crystal  symmetry  case  method  remark  result
tetragonal SrCo₂Ge₂  I4/mmm  fixed SrRu₂Ge₂ cell  DFT (PBEsol)  -  product of resistivity and electron mean free path, averaged over directions 14.16 10⁻¹⁶ Ω m²; (ρλ)_ab 13.55 10⁻¹⁶ Ω m²; ρλ along the c-axis 15.57 10⁻¹⁶ Ω m²
tetragonal ZrCuAg₂  I4/mmm  -  DFT (PBEsol)  -  product of resistivity and electron mean free path, averaged over directions 12.51 10⁻¹⁶ Ω m²; (ρλ)_ab 10.43 10⁻¹⁶ Ω m²; ρλ along the c-axis 20.81 10⁻¹⁶ Ω m²; Voigt-Reuss-Hill Poisson ratio ν_VRH 0.387; longitudinal sound speed in the polycrystalline material 4.351 km s⁻¹; shear sound speed (polycrystalline) 1.870 km s⁻¹
tetragonal NbRu₂  I4/mmm  -  DFT (PBEsol)  -  product of resistivity and electron mean free path, averaged over directions 8.282 10⁻¹⁶ Ω m²; (ρλ)_ab 6.755 10⁻¹⁶ Ω m²; ρλ along the c-axis 15.11 10⁻¹⁶ Ω m²; Voigt-Reuss-Hill Poisson ratio ν_VRH 0.372; longitudinal sound speed in the polycrystalline material 5.768 km s⁻¹; shear sound speed (polycrystalline) 2.606 km s⁻¹
tetragonal ZrRhPdAl  I4̄m2  -  DFT (PBEsol)  -  product of resistivity and electron mean free path, averaged over directions 42.40 10⁻¹⁶ Ω m²; (ρλ)_ab 53.92 10⁻¹⁶ Ω m²; ρλ along the c-axis 29.71 10⁻¹⁶ Ω m²; Voigt-Reuss-Hill Poisson ratio ν_VRH 0.385
rhombohedral BaPt₂Ni  R3̄m  -  DFT (PBEsol)  -  product of resistivity and electron mean free path, averaged over directions 12.05 10⁻¹⁶ Ω m²; (ρλ)_ab 8.274 10⁻¹⁶ Ω m²; ρλ along the c-axis 139.0 10⁻¹⁶ Ω m²; Voigt-Reuss-Hill Poisson ratio ν_VRH 0.314
tetragonal BaYPt₂  P4/mmm  -  DFT (PBEsol)  -  product of resistivity and electron mean free path, averaged over directions 15.24 10⁻¹⁶ Ω m²; (ρλ)_ab 13.15 10⁻¹⁶ Ω m²; ρλ along the c-axis 22.31 10⁻¹⁶ Ω m²; Voigt-Reuss-Hill Poisson ratio ν_VRH 0.336; longitudinal sound speed in the polycrystalline material 3.232 km s⁻¹; shear sound speed (polycrystalline) 1.606 km s⁻¹
tetragonal AlPtNiZn  I4̄m2  -  DFT (PBEsol)  -  product of resistivity and electron mean free path, averaged over directions 10.47 10⁻¹⁶ Ω m²; (ρλ)_ab 15.07 10⁻¹⁶ Ω m²; ρλ along the c-axis 6.506 10⁻¹⁶ Ω m²; Voigt-Reuss-Hill Poisson ratio ν_VRH 0.337; longitudinal sound speed in the polycrystalline material 5.032 km s⁻¹; shear sound speed (polycrystalline) 2.496 km s⁻¹
rhombohedral SrPdNiZn  R3m  -  DFT (PBEsol)  -  product of resistivity and electron mean free path, averaged over directions 13.85 10⁻¹⁶ Ω m²; (ρλ)_ab 11.06 10⁻¹⁶ Ω m²; ρλ along the c-axis 27.98 10⁻¹⁶ Ω m²; Voigt-Reuss-Hill Poisson ratio ν_VRH 0.356
orthorhombic MgTi₂Pt₂  Immm  -  DFT (PBEsol)  -  product of resistivity and electron mean free path, averaged over directions 14.50 10⁻¹⁶ Ω m²; Voigt-Reuss-Hill Poisson ratio ν_VRH 0.361; longitudinal sound speed in the polycrystalline material 4.593 km s⁻¹; shear sound speed (polycrystalline) 2.139 km s⁻¹; elastic Debye temperature θD 281.4 K
tetragonal TiWAl  I4mm  -  DFT (PBEsol)  -  product of resistivity and electron mean free path, averaged over directions 11.32 10⁻¹⁶ Ω m²; (ρλ)_ab 8.972 10⁻¹⁶ Ω m²; ρλ along the c-axis 23.70 10⁻¹⁶ Ω m²; Voigt-Reuss-Hill Poisson ratio ν_VRH 0.395
tetragonal MgMoCu₂  P4/mmm  -  DFT (PBEsol)  -  product of resistivity and electron mean free path, averaged over directions 9.997 10⁻¹⁶ Ω m²; (ρλ)_ab 8.021 10⁻¹⁶ Ω m²; ρλ along the c-axis 19.71 10⁻¹⁶ Ω m²; Voigt-Reuss-Hill Poisson ratio ν_VRH 0.301; longitudinal sound speed in the polycrystalline material 5.391 km s⁻¹; shear sound speed (polycrystalline) 2.878 km s⁻¹
HfAg2  P6/mmm  -  DFT (PBEsol)  -  product of resistivity and electron mean free path, averaged over directions 10.58 10⁻¹⁶ Ω m²; (ρλ)_ab 12.58 10⁻¹⁶ Ω m²; ρλ along the c-axis 8.032 10⁻¹⁶ Ω m²; Voigt-Reuss-Hill Poisson ratio ν_VRH 0.334; longitudinal sound speed in the polycrystalline material 3.997 km s⁻¹; shear sound speed (polycrystalline) 1.997 km s⁻¹
tetragonal BaLa₂Au  P4mm  -  DFT (PBEsol)  -  product of resistivity and electron mean free path, averaged over directions 14.81 10⁻¹⁶ Ω m²; (ρλ)_ab 13.88 10⁻¹⁶ Ω m²; ρλ along the c-axis 17.11 10⁻¹⁶ Ω m²; Voigt-Reuss-Hill Poisson ratio ν_VRH 0.264; longitudinal sound speed in the polycrystalline material 2.516 km s⁻¹; shear sound speed (polycrystalline) 1.425 km s⁻¹
tetragonal SrMgLaIn  P4mm  -  DFT (PBEsol)  -  product of resistivity and electron mean free path, averaged over directions 27.02 10⁻¹⁶ Ω m²; (ρλ)_ab 28.43 10⁻¹⁶ Ω m²; ρλ along the c-axis 24.58 10⁻¹⁶ Ω m²; Voigt-Reuss-Hill Poisson ratio ν_VRH 0.289; longitudinal sound speed in the polycrystalline material 3.369 km s⁻¹; shear sound speed (polycrystalline) 1.835 km s⁻¹
Ba2PtSi  R3m  -  r2SCAN meta-GGA  doubtful: two programs disagree under PBEsol  product of resistivity and electron mean free path, averaged over directions 34.76 10⁻¹⁶ Ω m²; (ρλ)_ab 27.25 10⁻¹⁶ Ω m²
Y2PdTe  R3m  -  DFT (PBEsol)  -  product of resistivity and electron mean free path, averaged over directions 40.54 10⁻¹⁶ Ω m²; (ρλ)_ab 37.65 10⁻¹⁶ Ω m²; ρλ along the c-axis 47.90 10⁻¹⁶ Ω m²; Voigt-Reuss-Hill Poisson ratio ν_VRH 0.306; longitudinal sound speed in the polycrystalline material 4.107 km s⁻¹; shear sound speed (polycrystalline) 2.173 km s⁻¹
tetragonal WVSi₂  P4mm  -  DFT (PBEsol)  -  product of resistivity and electron mean free path, averaged over directions 15.20 10⁻¹⁶ Ω m²; (ρλ)_ab 11.68 10⁻¹⁶ Ω m²; ρλ along the c-axis 38.33 10⁻¹⁶ Ω m²; Voigt-Reuss-Hill Poisson ratio ν_VRH 0.248; longitudinal sound speed in the polycrystalline material 6.663 km s⁻¹; shear sound speed (polycrystalline) 3.857 km s⁻¹
tetragonal MgNbRh₂  P4/mmm  -  r2SCAN meta-GGA  -  product of resistivity and electron mean free path, averaged over directions 8.707 10⁻¹⁶ Ω m²; (ρλ)_ab 10.05 10⁻¹⁶ Ω m²; ρλ along the c-axis 6.868 10⁻¹⁶ Ω m²; Voigt-Reuss-Hill Poisson ratio ν_VRH 0.363; longitudinal sound speed in the polycrystalline material 4.756 km s⁻¹; shear sound speed (polycrystalline) 2.207 km s⁻¹
tetragonal TiNbAl₂  P4/mmm  -  DFT (PBEsol)  -  product of resistivity and electron mean free path, averaged over directions 10.04 10⁻¹⁶ Ω m²; (ρλ)_ab 11.07 10⁻¹⁶ Ω m²; ρλ along the c-axis 8.464 10⁻¹⁶ Ω m²; Voigt-Reuss-Hill Poisson ratio ν_VRH 0.309
LaYAgMg  P4mm  -  DFT (PBEsol)  -  product of resistivity and electron mean free path, averaged over directions 24.09 10⁻¹⁶ Ω m²; (ρλ)_ab 23.07 10⁻¹⁶ Ω m²; ρλ along the c-axis 26.40 10⁻¹⁶ Ω m²; Voigt-Reuss-Hill Poisson ratio ν_VRH 0.303; longitudinal sound speed in the polycrystalline material 3.764 km s⁻¹; shear sound speed (polycrystalline) 2.002 km s⁻¹
HfNbSn  I4mm  -  DFT (PBEsol)  -  product of resistivity and electron mean free path, averaged over directions 14.45 10⁻¹⁶ Ω m²; (ρλ)_ab 17.23 10⁻¹⁶ Ω m²; ρλ along the c-axis 10.93 10⁻¹⁶ Ω m²; Voigt-Reuss-Hill Poisson ratio ν_VRH 0.293; longitudinal sound speed in the polycrystalline material 4.630 km s⁻¹; shear sound speed (polycrystalline) 2.507 km s⁻¹
trigonal AuCuZn  P3m1  -  DFT (PBEsol)  -  product of resistivity and electron mean free path, averaged over directions 8.429 10⁻¹⁶ Ω m²; (ρλ)_ab 8.287 10⁻¹⁶ Ω m²; ρλ along the c-axis 8.727 10⁻¹⁶ Ω m²; Voigt-Reuss-Hill Poisson ratio ν_VRH 0.378; longitudinal sound speed in the polycrystalline material 3.973 km s⁻¹; shear sound speed (polycrystalline) 1.762 km s⁻¹
tetragonal Pt₂CdGa  P4/mmm  -  DFT (PBEsol)  -  product of resistivity and electron mean free path, averaged over directions 12.75 10⁻¹⁶ Ω m²; (ρλ)_ab 14.62 10⁻¹⁶ Ω m²; ρλ along the c-axis 10.15 10⁻¹⁶ Ω m²; Voigt-Reuss-Hill Poisson ratio ν_VRH 0.382; longitudinal sound speed in the polycrystalline material 3.964 km s⁻¹; shear sound speed (polycrystalline) 1.733 km s⁻¹
CdScSe2  R-3m  -  DFT (PBEsol)  -  product of resistivity and electron mean free path, averaged over directions 17.94 10⁻¹⁶ Ω m²; (ρλ)_ab 27.80 10⁻¹⁶ Ω m²; ρλ along the c-axis 10.49 10⁻¹⁶ Ω m²; Voigt-Reuss-Hill Poisson ratio ν_VRH 0.277; longitudinal sound speed in the polycrystalline material 4.020 km s⁻¹; shear sound speed (polycrystalline) 2.234 km s⁻¹